[RPBE//r2SCAN+rVV10] bare Cu(111), H2O adsorbed on a full inhibitor layer of (dimethylamino)dimethyl(octyl)silane (bound by SiMe2(nOct)(NMe2) → SiC12H28N* + ½ H2; 1.3 per nm²), 1.48 nm² cell (remark: r2SCAN+rVV10 missed its lab check on layers' densities and losses): non-dissociative adsorption energy (negative if bound) = 0.09 eV
[transition-state theory on optB88-vdW//r2SCAN+rVV10] bare W(110), reaction Hf(NMe2)4 → C8H23HfN4* + H* (by C-H scission; Hf(NMe2)4 = tetrakis(dimethylamido)hafnium) at a full inhibitor layer of (tert-butyl)(dimethylamino)dimethylsilane (bound by SiMe2(tBu)(NMe2) → SiC8H20N* + ½ H2; 2.0 per nm²), 1.48 nm² cell, gas at 10 Pa (remark: not checked against measurements; a product has no bond to the surface, and might desorb; assumes that the H is carried off; the inhibitors move aside, over an unknown barrier; with estimated vibrations): log10(net TOF / s⁻¹) at 150 °C, without competing reactions = -25.6, log10(net TOF / s⁻¹) at 250 °C, without competing reactions = -22.0, log10(net TOF / s⁻¹) at 350 °C, without competing reactions = -19.5
[r2SCAN+rVV10] amorphous WO3 with 4.1 OH per nm² (a model of tungsten's native oxide), reaction O-H* + HfCl4 → O-HfCl3* + HCl at a full inhibitor layer of trimethoxy(propyl)silane (bound by Si(nPr)(OMe)3 + H* → SiC5H13O2* + CH4O; 2.0 per nm²), 1.46 nm² cell (remark: an unconfirmed saddle; one patch of a glass that a learned potential made): TS bond length of the reacting H–Cl pair = 2.29 Å, shorter of the two Hf-O distances involved in the reaction at the transition state = 2.45 Å, max of the two reacting Hf-O distances at the TS = 3.34 Å, TS bond length of the reacting O–H pair = 0.98 Å, TS bond length of the reacting Hf–Cl pair = 2.45 Å
[r2SCAN+rVV10] aminated m-HfO₂(001) (3.8 μ-NH₂ and 3.8 μ-OH per nm²), reaction N-H* + Hf(NMe2)4 → N-Hf(NMe2)3* + HNMe2 (Hf(NMe2)4 = tetrakis(dimethylamido)hafnium), 1.06 nm² cell (remark: not checked against measurements; the slab has a lower form): energy change of reaction from isolated reactants to adsorbed products = -1.63 eV, reaction energy between isolated reactants and isolated products = -1.12 eV, overall energy change from isolated reactants to isolated products (with annealing of the surface) = -1.32 eV, desorption energy of the gaseous by-product = 0.51 eV
[transition-state theory on r2SCAN+rVV10] wurtzite CoO(0001) with 5.7 bridging OH per nm² (a model of cobalt's native oxide), carrying the product of Mo(CO)6 → Mo(CO)5* + CO, reaction Mo(CO)5* + H2 → Mo(CO)5(H2) (which leaves the surface), 1.40 nm² cell, gas at 10 Pa (remark: not checked against measurements): Arrhenius activation energy at 250 °C, relative to the adsorbed state = 0.81 eV, log10 of the prefactor of the reaction from the adsorbed state in s⁻¹ at 250 °C = 11.6, log10 of the first-order rate constant for reaction of the adsorbed species, in s⁻¹, at 250 °C = 3.8, log10 of the back-reaction rate constant in s⁻¹ at 250 °C = 9.7, log10 of the reactive sticking probability at 250 °C = -9.0
[transition-state theory on optB88-vdW//r2SCAN+rVV10] clean (0001) facet of Co, reaction Ru(tmm)(CO)3 → C7H5O3Ru* + H* (by C-H scission; Ru(tmm)(CO)3 = tricarbonyl(trimethylenemethane)ruthenium) at a full inhibitor layer of acetylacetone (enol) (bound by Hacac → C5H7O2* + ½ H2; 2.7 per nm²), 1.47 nm² cell, gas at 10 Pa (remark: not checked against measurements; an unconfirmed saddle; the inhibitors move aside, over an unknown barrier; the top may be a constrained point on the way into the layer; with estimated vibrations): log10 of the first-order rate constant for reaction of the adsorbed species, in s⁻¹, at 250 °C = -5.4, log10 of the back-reaction rate constant in s⁻¹ at 250 °C = 6.7
[optB88-vdW//r2SCAN+rVV10] (101) surface of α-cristobalite SiO₂ at a coverage of 4.9 NH₂ nm⁻², bis(cyclopentadienyl)ruthenium adsorbed, 1.63 nm² cell (remark: not checked against measurements; the slab has a lower form; the surface is metastable, as it has a lower form): non-dissociative adsorption energy (negative if bound) = -0.92 eV
[transition-state theory on rev-vdW-DF2//r2SCAN+rVV10] clean (0001) facet of Ru, (cyclopentadienyl)tris(dimethylamido)hafnium adsorbed on a full inhibitor layer of butyltrihydroxysilane (bound by Si(nBu)(OH)3 → SiC4H11O3* + ½ H2; 5.1 per nm²), 1.57 nm² cell (remark: not checked against measurements; with estimated vibrations): log10 of the rate constant for non-dissociative desorption in s⁻¹ at 150 °C = 12.8
[r2SCAN+rVV10] non-crystalline Al₂O₃ with 7.2 surface OH groups per square nanometer, reaction O-H* + MoO2Cl2 → O-MoO2Cl* + HCl at a full inhibitor layer of butylsilane (bound by SiH3(nBu) + H* → SiC4H11* + H2; 2.7 per nm²), less one molecule per cell,, 1.11 nm² cell (remark: not checked against measurements; one patch of a glass that a learned potential made; the slab has a lower form): energy change of reaction from isolated reactants to adsorbed products = -0.59 eV
[rev-vdW-DF2//r2SCAN+rVV10] clean (110) facet of Mo, reaction C2H5S* → C2H5* + S* at a full inhibitor layer of diethyl disulfide (bound by Et2S2 → 2 C2H5S*; 2.6 per nm²), 1.54 nm² cell (remark: r2SCAN+rVV10 missed its lab check on layers' densities and losses): activation energy (E_act) = 0.46 eV
[r2SCAN+rVV10] β-Si3N4(0001) with 6.0 Si-H and 6.0 NH per nm², bis(cyclopentadienyl)ruthenium adsorbed, 1.50 nm² cell (remark: not checked against measurements): non-dissociative adsorption energy (negative if bound) = -0.63 eV
[rev-vdW-DF2//r2SCAN+rVV10] bare TiN(100), reaction [C3H3N2]* + Ru(tmm)(CO)3 → [C3H3N2]Ru(tmm)(CO)2* + CO (Ru(tmm)(CO)3 = tricarbonyl(trimethylenemethane)ruthenium) at a full inhibitor layer of imidazole (bound by imidazole → C3H3N2* + ½ H2; 3.9 per nm²), less one molecule per cell,, 1.78 nm² cell (remark: not checked against measurements): energy change of reaction from isolated reactants to adsorbed products = -0.21 eV, reaction energy between isolated reactants and isolated products = -0.44 eV